Calculated properties

Crystal  Symmetry  Theory  Remark  Electron band mass [m0]
Ba2MgS2BrCl  I4mm  rev-vdW-DF2  doubtful: the cell isn't fully relaxed  0.40